hexagonal ordered Mo₀.₅W₀.₅S₂ [P6̄m2, No. 187]; rev-vdW-DF2; volume 17.9 A^3/atom